DFT results

vdW-DF-cx run on zinc-blende BeS (space group F-43m) finished: calculated minimum direct band gap = 5.63 eV
r2SCAN+D4 run on ilmenite NaBiO3 (space group R-3) finished: enthalpy of formation = -1.31 eV/atom
r2SCAN+D3 run on Ti2GeC MAX phase (space group P63/mmc) finished: single-crystal elastic constant C33 = 328 GPa, single-crystal elastic constant C44 = 133 GPa, single-crystal elastic constant C66 = 115 GPa
vdW-DF-cx run on neighborite (NaMgF3) finished: modulus of elasticity in shear (isotropic) = 42.8 GPa, Young's modulus of a randomly oriented polycrystal = 106 GPa, ν_iso = 0.243, single-crystal elastic constant C11 = 131 GPa, single-crystal elastic constant C12 = 38.3 GPa, single-crystal elastic constant C13 = 47.2 GPa [measured: shear modulus = 46.7 GPa (orthorhombic perovskite, single crystal, 298 K, isotropic average)]